First-principles data

r2SCAN+rVV10 predicts that BiTe2 (C2/m) (no spin) has a density of 7.33 g/cm³, a cohesive energy of 2.70 eV/atom and a states at Fermi level of 0.092 per eV per atom.
DFT-r2SCAN predicts that DyHf4Hg5 (Cmmm) has a density of 14.18 g/cm³, an energy above competing phases of 36 meV/atom and a states at Fermi level of 0.59 per eV per atom.
r2SCAN+rVV10 predicts that BeSi3B21As3 (P1) has a density of 3.22 g/cm³, an energy above competing phases of 61 meV/atom and a cohesive energy of 5.82 eV/atom.
DFT-r2SCAN gives SrTiN2 (P4/nmm) a density of 4.68 g/cm³, an energy above competing phases of -134 meV/atom and a cohesive energy of 5.62 eV/atom.